An O atom (bonded to 3 Ga; 3.16 Å from the defect) at an O vacancy (charge 0; the missing O was bonded to 1 Ga and 2 Zn; nearest metals Ga at 1.5 Å, Zn at 1.6 Å, Zn at 1.7 Å, Zn at 3.5 Å and Zn at 3.6 Å) in amorphous Ga-Zn mixed oxide with a molar Ga-to-Zn ratio of 1:1 was studied in LAK on r2SCAN geometries (remark: such values missed their lab check; a learned potential made the glass), where its electric quadrupole coupling constant C_Q of the O-17 nucleus equals 5.55 MHz.
wurtzite ZnO co-doped with Na (8.33% of cation sites) and In (8.33% of cation sites) (stress-free, one quasi-random Zn40Na4In4O48 cell, lowest unconstrained path found for polarization reversal in 48 formula units) was studied in HSE06 on r2SCAN+rVV10 geometries, where its calculated band gap (at the transition state) equals 2.1 eV.
[TiF(OH)2(H2O)3] in water (octahedral, doublet) was studied in B3LYP-D4/C-PCM with 12 explicit outer waters, where its mean bond length ⟨Ti–F⟩ equals 1.914 Å, its d_avg(Ti–OH) equals 1.987 Å, its average titanium–water bond length equals 2.227 Å, its number of solute–H···OH₂ hydrogen bonds to the outer waters equals 8 and its number of hydrogen bonds accepted from outer-sphere water molecules equals 6.
Within HSE06 on r2SCAN geometries, an O atom (bonded to 1 Ga and 2 Zn; 2.90 Å from the defect) at an O vacancy holding two H (charge 0; as two H on metals; the missing O was bonded to 2 Ga and 1 Zn; nearest metals Ga at 1.7 Å, Ga at 1.9 Å, Zn at 2.0 Å, Ga at 3.0 Å and Ga at 3.2 Å) in amorphous Ga-Zn oxide (Ga:Zn = 5:1) (remark: such values missed their lab check; a learned potential made the glass) is found to have an electric quadrupole coupling constant C_Q of the O-17 nucleus of 5.39 MHz.
Within r2SCAN, Ti substituting for Al at the coincidence interface of Al-terminated θ-CuAl2(001) with O-terminated α-quartz SiO2(0001) (substituting for Al 3.5 Å from the interface plane, one solute atom per 1.08 nm², matched at 3:5 surface cells, rotated by 15°, SiO2 strained by 3.5% and -0.4%) (remark: not checked against measurements; an idealized interface, with no sites tried inside the SiO2; the partner has distorted) is found to have a ΔE_seg from a substitutional site in bulk CuAl2 (negative = attractive) of 0.12 eV.
acidic Ge–Si hydrolysis (cluster: Ge(OH)3-SiH3, model for: SiGe, etchant: aq. H3O⁺) (3 further explicit waters, etchant at 1 mol/L, dissociative path) was studied in LC-ωPBE-D3(BJ)/SMD//B3LYP-D4 (remark: this method missed its lab check; probably too high, as the hydronium must stay beside the bond), where its relative Gibbs energy of the pre-reactive complex (25 °C, separated reactants as zero) equals 20.8 kJ mol⁻¹, its ΔG(TS1) relative to the separated reactants, Ge-Si bond breaking with H transfer, 25 °C equals 237.6 kJ mol⁻¹, its Gibbs free energy of the intermediate (bond cleaved, nothing in its place) relative to the separated reactants at 25 °C equals 176.3 kJ mol⁻¹ and its Gibbs energy ΔG of the post-reactive complex relative to the reactants at infinite separation (25 °C) equals 27.3 kJ mol⁻¹.
Within HSE06 (relaxed in HSE06) + transition-state theory with r2SCAN prefactors, H interstitial in amorphous In-Sn-Zn-O (In:Sn:Zn = 1:1:1) (150-atom sample no. 2) (remark: a learned potential made the glass; the activation energy is too high, to judge by measurements on In-Ga-Zn oxides) is found to have a base-10 logarithm of the defect diffusivity in cm²/s at 100 °C in the +1 charge state of -19.8, a base-10 logarithm of the defect diffusivity in cm²/s at 200 °C in the +1 charge state of -16.1, a base-10 logarithm of the defect diffusivity in cm²/s at 300 °C in the +1 charge state of -13.8 and a base-10 logarithm of the defect diffusivity in cm²/s at 400 °C in the +1 charge state of -12.1.
Within r2SCAN, an O atom (bonded to 3 Ga; 3.20 Å from the defect) at interstitial H (charge +1; as a hydroxyl; nearest metals Zn at 2.4 Å, Ga at 2.6 Å, In at 2.7 Å, Ga at 2.9 Å and Ga at 3.3 Å) in amorphous In-Ga-Zn oxide (In:Ga:Zn = 1:4:1) (remark: not checked against measurements; a learned potential made the glass; without the cell's charged background, about 0.2 eV higher per unit of positive charge; with the core hole its sign may differ) is found to have an O 1s binding energy shift in the initial-state approximation, relative to the O mean in the pristine film of 0.31 eV and an initial-state O 1s core-level binding energy shift relative to the same atom in the defect-free structure of -0.03 eV.
the bond-breaking step CH3CH2OH* → CH2CH2OH* + hydrogen adatom on molybdenum (110) with a preadsorbed PF3 density of 3.6 nm⁻² (1.12 nm² cell) was studied in harmonic transition-state theory on rev-vdW-DF2 (remark: this method missed its lab check on clean surfaces' barriers), where its log10 of the forward rate coefficient in s⁻¹ at 200 °C equals 6.9, its log10 of the forward rate coefficient in s⁻¹ at 300 °C equals 7.9, its log10 of the forward rate coefficient in s⁻¹ at 400 °C equals 8.5 and its log10 of the backward rate constant in site⁻¹ s⁻¹ at 300 °C and unit coverages equals 2.7.
Within ωB97M-V/SMD//B3LYP-D4, the reaction of the Cl⁻ anion with WO2(OH)–OWO2OH (model compound for WO3) that cleaves the W–O linkage in water (3 further explicit waters, etchant at 1 mol/L, a path on which the metal first binds the new group) (remark: this method missed its lab check; includes the metal's uptake of water; the metal may hold too few waters; forms with a further bridge, which can be much lower, were left out) is found to have a relative Gibbs energy of the pre-reactive complex (25 °C, separated reactants as zero) of -43.4 kJ mol⁻¹, a ΔG‡(TS1) vs. separated reactants (W–Cl formation, 25 °C) of -40.3 kJ mol⁻¹, a Gibbs free energy of the intermediate (bond intact, new non-water ligand on the metal) relative to the separated reactants at 25 °C of -51.0 kJ mol⁻¹ and a Gibbs energy ΔG of the post-reactive complex relative to the reactants at infinite separation (25 °C) of -9.5 kJ mol⁻¹.
A Ga atom (bonded to 4 O; 3.85 Å from the defect) at an O vacancy (charge +2; the missing O was bonded to 3 Ga; nearest metals Ga at 2.1 Å, Ga at 2.3 Å, Ga at 2.7 Å, Ga at 2.7 Å and Ga at 3.8 Å) in amorphous In-Ga oxide (In:Ga = 1:5) was studied in r2SCAN (remark: such values missed their lab check; a learned potential made the glass), where its ⁷¹Ga quadrupolar coupling constant C_Q equals -22.0 MHz and its η_Q equals 0.59.
Within r2SCAN+rVV10, a neutral Al atom on Ga's site in clean GaAs(001)-c(4×4)β, strained by +3.0% in its plane (1.35 nm² cell) is found to have a mean distance from Al in the third atomic layer to its bonded host neighbours of 2.53 Å, a fifth-layer mean Al–host bond length of 2.48 Å, a mean length of the Al atom's bonds to the host (in the seventh atomic layer) of 2.48 Å and a d̄(Al–host), ninth layer of 2.48 Å.
Within r2SCAN+rVV10//rev-vdW-DF2, solid Zr(C13H14)(OMe)(Me) (C13H14 has SMILES CC(C)(c1ccc[cH-]1)c1ccc[cH-]1) (molecular crystal, space group P21/c, 4 formula units per primitive cell) (remark: the same calculation in rev-vdW-DF2 missed its lab check on differences between like compounds; melting and decomposition are ignored) is found to have a log10 vapour pressure (Pa) at 25 °C of -2.6, a log10 vapour pressure (Pa) at 50 °C of -1.1, a log10 vapour pressure (Pa) at 100 °C of 1.3, a log10 vapour pressure (Pa) at 150 °C of 3.1 and a temperature giving 1 Torr saturation vapor pressure over the solid of 394 K.
Sc replacing Al complexed with Zr replacing Al in AlN (charge 0, spin 1/2, about C1 symmetry, nucleus: N with 2 Al at 1.83 to 1.84 Å, 1 Zr at 2.04 Å and 1 Sc at 2.06 Å, 2.04 Å from the atom with the most spin) was studied in r2SCAN on HSE06 geometries, where its quadrupolar coupling constant C_Q for nitrogen-14 equals 0.87 MHz and its integrated spin magnetization in the atom's Voronoi volume equals 0.051 electrons.
the surface reaction cyclo[CCCH2CH2CH(O)CCH2CH](ads) → cyclo[CCCH2CH2CH(O)CCHCH](ads) + H(ads) on Ir(100) was studied in rev-vdW-DF2 (remark: not checked against measurements), where its reaction energy with each species adsorbed separately equals -0.14 eV.
Si-terminated Mo3Si(110) with 14.8 Si per nm² preadsorbed plus adsorbed atomic H (1.35 nm² cell) was studied in rev-vdW-DF2 (remark: the surface itself rearranges; the layer has a lower arrangement that the search missed), where its nearest-neighbour H_ads–Si_surf distance equals 1.50 Å.
Within r2SCAN-D4//ωB97X-D3(BJ), the protolytic elimination of CH4 from SiHCl(CH3)2 + H2 to form SiH2ClCH3 in the gas phase is found to have an enthalpy change from reactants to products at 298 K of -2.8 kJ mol⁻¹.
Within r2SCAN+rVV10, a C atom (in C4H10AlO; bonded to 2 H, O and C) of the adsorbed product of the step O-AlEt2* + H2O2 → O-AlEt(OEt)* + H2O (earlier: AlEt3 monomer binds at O-H and loses Et as C2H6) on surface-hydroxylated (0001) α-Al2O3 (areal density of bridging OH = 15.3 nm⁻²) (coverage 0.73 per nm²) (remark: the product may have lower forms) is found to have a length of the C–H bond of 1.10 Å, a length of the C–O bond of 1.41 Å, a d(C–C) of 1.52 Å and a height relative to the topmost heavy atom of the surface before adsorption of 3.4 Å.
the aqueous cleavage of the Si-O bond of SiF3-OSiH3 (a cluster model of SiO2) by acid hydrolysis with H3O⁺ (6 further explicit waters, etchant at 1 mol/L, associative path) was studied in PBE0-D3(BJ)/SMD//B3LYP-D4 (remark: this method missed its lab check; rough, as its top isn't a saddle; probably too high, as the hydronium must stay beside the bond), where its Gibbs free energy of activation ΔG‡ at 25 °C for the greatest climb from the reactants or any previously reached minimum equals 40.9 kJ mol⁻¹ and its decadic logarithm of the Eyring–Polanyi rate per bond in s⁻¹ at 25 °C with etchant at 1 mol dm⁻³ equals 5.6.
The band of the antisymmetric deformation of CH3 bonded to C (4 modes per cell) at the reacting site after the step O-H* + AlEt3 → O-AlEt2* + C2H6 on hydroxylated (-111) face of monoclinic-phase HfO2 with singly coordinated OH at 2.3 nm⁻² and bridging OH at 2.3 nm⁻² (1.3 nm² cell) was studied in r2SCAN+rVV10 (remark: not checked against measurements; the product may have lower forms), where its IR band intensity per simulation cell (electric field along the surface normal) equals 4.9 km/mol.
Within rev-vdW-DF2, the Mn adatom on single-layer 1T-PtSe2 (remark: the same calculation in r2SCAN+rVV10 missed its lab check on metal adatoms; the adatom is metastable, as it's lower once it enters or rearranges the surface) is found to have an adatom adsorption energy E_ads (gas-phase atom as zero, negative if bound) of -2.150 eV.
RuCp2 adsorbed on GaN(0001), with H on three in four of the top Ga atoms (coverage 0.95 per nm², intact) was studied in r2SCAN+rVV10 (remark: the slab has an unscreened polarization field; a bond of the surface opens), where its slab deformation energy equals 0.44 eV, its E_def(adsorbate) equals 0.33 eV, its adsorbate-surface interaction energy relative to the deformed fragments equals -1.67 eV and its non-local van der Waals contribution to the adsorption energy equals -0.54 eV.
Within transition-state theory on HSE06//r2SCAN+rVV10, a lone Pt adatom on the H-terminated diamond(111) surface, one H per top-layer C atom (remark: the same calculation in r2SCAN+rVV10 missed its lab check on barriers; it has partly or wholly broken a bond of the surface; the prefactor is assumed, and may be tenfold off) is found to have an adatom hop rate per path along the easy diffusion direction at 25 °C of 5.1e-12 s⁻¹, an adatom hop rate per path along the easy diffusion direction at 100 °C of 4.4e-07 s⁻¹, an adatom hop rate per path along the easy diffusion direction at 250 °C of 0.20 s⁻¹ and an adatom hop rate per path along the easy diffusion direction at 400 °C of 300 s⁻¹.
Within r2SCAN, H interstitial in amorphous In-W-Zn-O (In:W:Zn = 3:1:2) (18 sampled sites that can trap electrons, Fermi level at the conduction band minimum) (remark: a learned potential made the glass; not checked against measurements; single trapped electrons weren't searched, and may be lower in hybrids) is found to have a percentage of sites with q = +1 as the lowest-energy charge state of 83 % and a percentage of sites with q = -1 as the lowest-energy charge state of 17 %.
The reaction B(C2H5)2* → BC2H5* + H* + C2H4(g) (β-hydride elimination; the group's β H atom goes to a surface Ge atom that is three or more bonds from its site) at the two atoms of one dimer (Ge-B(C2H5)2 and Ge-H) on otherwise unpassivated Si(001)-(2×1) with Ge in the topmost layer (2.36 nm² cell) was studied in HSE06-D3(BJ)//r2SCAN+rVV10 (remark: not checked against measurements), where its ΔE to the non-interacting products (reaction energy) equals 2.64 eV.
Within DD-r2SCAN, Mg replacing Si complexed with Ti replacing Si in β-Si3N4 in P6_3/m (in its lowest form at each charge) (remark: the supercell may bias an open shell's anisotropy; not checked against measurements) is found to have a gradient of formation energy against tensile biaxial strain, (001) plane, charge -1, p-type limit (E_F at VBM) of -371 meV/%, a rate of change of the formation energy with uniaxial-stress tensile strain along [100], q = -1, Fermi energy at the valence band edge, lowest value over orientations of -130 meV/% and a max ∂E_form/∂ε for [100] uniaxial stress, tension positive, maximum taken over orientations, charge state q = -1, ε_F = VBM of -88 meV/%.
gaseous MnCp(CO)(OH2) (name: aqua(carbonyl)(cyclopentadienyl)manganese) was studied in ωB97M-V//ωB97X-D3(BJ) (remark: not checked against measurements; a ground state's spin is unsure), where its VIE equals 6.03 eV and its adiabatic IE equals 5.43 eV.
Within DD-PBE0 on HSE06 geometries, Be replacing Ga complexed with an As vacancy defect in GaAs (charge -1, spin 1/2, about Cs symmetry, nucleus: Ga with 4 As at 2.45 to 2.46 Å, 4.14 Å from the atom with the most spin) (remark: this charge is never the stable one; the isotropic part lacks core polarization) is found to have a ⁶⁹Ga isotropic hyperfine coupling of 130 MHz and a Ga-69 dipolar hyperfine constant A_dip (A∥ = A_iso + 2A_dip) of 5.41 MHz.
Within PW6B95-D3(BJ)//ωB97X-D3(BJ), the vapor-phase oxidative addition (OA) step CoH(PF3)3 + CH3CH2I → CoH(C2H5)I(PF3)3 (remark: the same calculation in ωB97M-V missed its lab check on transition metals' reaction enthalpies; a species has a lower, rearranged form; the path may end in a higher isomer of the product; a species is a high-lying singlet, not what would really form) is found to have an enthalpy change from reactants to products at 298 K of -112.6 kJ mol⁻¹.
Within ωB97M-V/SMD//B3LYP-D4 with no outer waters, the dication [Sc(C6H5O2)(H2O)6]²⁺ in water (pentagonal bipyramidal, singlet, ligand bound by 1 phenolic O, protonated at phenolic O; ligand, in any protonation state: catecholate) is found to have a Wiberg bond order from Sc to the ligand's phenolic O of 0.79, a lowest Sc–H2O bond order (Wiberg) of 0.29 and a largest Sc–O(water) Wiberg bond index of 0.32.
the pre-reaction complex of the gas-phase protolysis InCl3 + HBr → InBrCl2 + HCl (singlet) was studied in ωB97X-D3(BJ), where its In-Cl bond length (bond that breaks during the reaction) equals 2.31 Å, its MBO of the In–Cl bond that breaks in the reaction equals 0.97, its H-Br bond length (bond that breaks during the reaction) equals 1.43 Å, its MBO of the H–Br bond that breaks in the reaction equals 0.94, its In–Br distance (bond formed in the reaction) equals 2.84 Å and its Mayer bond index of the In-Br bond that the reaction creates equals 0.32.
Within BEEF-vdW on rescaled rev-vdW-DF2 geometries, one Co dopant at a first-layer Ru lattice site of the Ru(10-10) slab (remark: the same calculation in rev-vdW-DF2 missed its lab check on pure metals; its moment differs between functionals, so its structure may too; reference state: its moment differs between functionals, so its structure may too; reference state: a lower magnetic state may have been missed) is found to have an E_seg (vs. equivalent site 4.6 Å deep, negative when this site is preferred) of -0.44 eV.